DFT results

With SG4, we obtain for AgBiCu2Se4 (I-42m, tetragonal) an E_form of -0.09 eV/atom.

Calculations on AsBa4N2PZn2 (Pm, monoclinic) with DFT (r2SCAN) yield an E_form of -0.94 eV/atom.

With DFT (r2SCAN), we obtain for Al6As3Sb2Bi (C2/m) an E_form of -0.07 eV/atom.

Calculations on ordered PbSe0.5Te0.5 (Fd-3m, cubic) with DFT (PBEsol) yield an E_form of -0.45 eV/atom.

Calculations on Al2Mg2Tl (P2/m, monoclinic) with PET-MAD-S 1.6 (machine-learned potential) yield an E_form of 0.05 eV/atom.

Calculations on CuInSbTe4 (Imma, orthorhombic) with DFT (r2SCAN) yield an E_form of -0.16 eV/atom.

With DFT (r2SCAN), we obtain for YGeTaO6 (P-31c) an E_form of -2.96 eV/atom.

With vdW-DF2, we obtain for Rh2CoPb (I4/mmm) an E_form of 0.19 eV/atom.

Calculations on Au2In2NiPd3 (Amm2, orthorhombic) with DFT (r2SCAN) yield an E_form of -0.31 eV/atom.

Calculations on Mo2Ta2W3 (R-3m, rhombohedral) with optB88-vdW (remark: doubtful: it includes the strain energy of another functional's geometry) yield an E_form of -0.12 eV/atom.

With r²SCAN+SOC, we obtain for BiIn2Se (P4/mmm, tetragonal) an E_form of -0.27 eV/atom.

With hybrid DFT (HSE06), we obtain for SnHf2S2Se4 (P3m1) (remark: doubtful: it includes the strain energy of another functional's geometry) an E_form of -1.18 eV/atom.

With RPA@r²SCAN, we obtain for As2AuPt (P-3m1, trigonal) an E_form of -0.04 eV/atom.

Calculations on Hg3AsCl3 (Pm) with hybrid DFT (HSE06) yield an E_form of -0.52 eV/atom.

Calculations on Ni3Ta4 (P6/mmm, hexagonal) with DFT (LDA) yield an E_form of -0.22 eV/atom.

With DFT (PBEsol), we obtain for SrCoNiP2 (C2) an E_form of -0.87 eV/atom.

Calculations on Ta2TiW6 (P-31m, trigonal) with DFT (r2SCAN) yield an E_form of -0.07 eV/atom.

Calculations on Al3As2P (P-3m1, trigonal) with OFR2 yield an E_form of -0.29 eV/atom.

Calculations on Ta4V5 (I4/mmm, tetragonal) with r²SCAN-L (remark: doubtful: it includes the strain energy of another functional's geometry) yield an E_form of 0.04 eV/atom.

With hybrid DFT (HSE06), we obtain for AlN7Sc6 (I4/mmm, tetragonal) (remark: doubtful: it includes the strain energy of another functional's geometry) an E_form of -1.96 eV/atom.

Calculations on ordered Ga0.6Al0.4P0.4Sb0.6 (I-4m2, tetragonal) with MACE-MPA-0 (machine-learned potential) yield an E_form of -0.25 eV/atom.

Calculations on Hf2TiBi (Cmcm) with DFT (r2SCAN) yield an E_form of -0.11 eV/atom.

With DFT (PBEsol), we obtain for CaBPO5 (P3221) an E_form of -2.71 eV/atom.

With DFT (PBEsol), we obtain for CaCdO2 (P4/nmm, tetragonal) an E_form of -2.07 eV/atom.